DFT results

Crystal & Symmetry & System & Method & Remark & Result \\
\hline
orthorhombic Lu$_{2}$W$_{3}$O$_{12}$ & - & - & r2SCAN+U ΔSCF, scaled to measurement & - & predicted lowest Ce³⁺ 4f → 5d excitation energy 3.50 eV \\
C15 Hf8 N32 Si1 & P1 & - & r2SCANh & - & volume per atom 16 Å³ per atom \\
C1 Ce3 Ga1 & Pm$\bar{3}$m & - & r2SCAN meta-GGA & - & volume per atom 24 Å³ per atom \\
Ca1 H1 I1 S1 & P6$_{3}$mc & - & the RPA on parting layers (on PBEsol's orbitals, with r2SCAN+rVV10's spacing and relaxation) & - & exfoliation energy in the random phase approximation 14.1 meV/Å² \\
Bi2 Ca1 Na1 & P4/mmm & - & r2SCAN meta-GGA & - & crystallographic density D$_{x}$ 6.84 g/cm³; energy relative to the most stable decomposition products 15 meV/atom; atomisation energy per atom 2.58 eV/atom; DOS at E$_{F}$ 0.27 per eV per atom \\
Ba3LaS4 & P2/c & (011) surface & r2SCAN+rVV10 & - & surface energy 0.7 J/m2 \\
Au5 Pd6 Zr1 & Cmmm & (132) surface plane & r2SCAN meta-GGA & - & work function φ 4.9 eV \\
ordered ZnSnAs$_{0.5}$P$_{1.5}$ & C2 & (110) surface plane & r2SCAN meta-GGA & may be polar & surface energy 0.9 J/m2 \\
Nb2MoO8 & P1 & - & r2SCAN meta-GGA & - & compression modulus 140 GPa \\
Mo2 W1 & Fmmm & - & r2SCAN meta-GGA & - & net spin moment 0.0 Bohr magnetons per atom \\
Bi1 Li1 Sr1 & Pnma & - & r2SCAN meta-GGA & - & crystallographic density D$_{x}$ 5.79 g/cm³; energy relative to the most stable decomposition products -77 meV/atom; atomisation energy per atom 2.89 eV/atom \\
ordered CdTe$_{0.75}$Se$_{0.25}$ & Pmm2 & - & the study of doping limits (r2SCAN+rVV10, against HSE06's band edges) & - & n-type pinning energy below the CBM -0.47 eV; p-type Fermi-level pinning energy above the valence-band maximum -0.21 eV \\
Ca23ZnTi4O32 & Cmmm & - & PBE0 & - & crystallographic density D$_{x}$ 3.40 g/cm³; energy relative to the most stable decomposition products 33 meV/atom \\
N5 Na1 Ta3 & Cmcm & (010) surface plane & r2SCAN meta-GGA & - & O adsorption energy (r2SCAN) -1.934 eV \\
B6 Ga1 O18 Sr6 Y1 & R$\bar{3}$ & - & r2SCANh & - & formation energy per atom -3.1 eV/atom \\
Fe1 Hf2 Si2 & C2/m & - & r2SCAN+rVV10 & - & elongation ratio of the Wulff shape 1.02; flatness of the Wulff polyhedron 1.08; fraction of the Wulff shape covered by the predominant {hkl} family 16 %; mean surface energy of the equilibrium morphology 2.413 J/m2; formation energy of a 5 nm nanoparticle -0.473 eV/atom; equilibrium morphology sphericity 0.96 \\
Pd3 Se4 & C2/m & (001) surface plane & RPBE & - & RPBE adsorption energy of H 0.17 eV \\
Sn3GeO5 & P21 & interstitial Al & a hydrogen-like model (on r2SCAN's band mass) & a hydrogen-like estimate & position of the defect's donor level below E$_{CBM}$ 0.02 eV \\
LiNbO3-type ZnSnO3 & R3c & - & an optimally tuned hybrid (PBE-based, with a spin-orbit correction) & - & theoretical band gap indirectness (E$_{dir}$ − E$_{g}$) from the optimally tuned hybrid 0.00 eV \\
Ba3MgTl & Pmc21 & (111) surface & r2SCAN+rVV10 & - & surface energy 0.5 J/m2 \\
Cd2 In1 Na1 Te4 & I$\bar{4}$2m & - & GLLB-SC & - & theoretical ΔE$_{g}$ (smallest vertical gap minus band gap, GLLB-SC) 0.00 eV \\
B15 Bi1 Se16 & Cm & - & r2SCAN+D4 & - & net spin moment 0.0 Bohr magnetons per atom \\
ordered Hf$_{1.5}$Zr$_{0.5}$N & C2/m & - & r2SCAN meta-GGA & - & volume per atom 16 Å³ per atom \\
LiPt2 & Fd-3m & neutral Pt vacancy & r2SCAN meta-GGA & - & change in net spin moment caused by a single vacancy 0.00 Bohr magnetons \\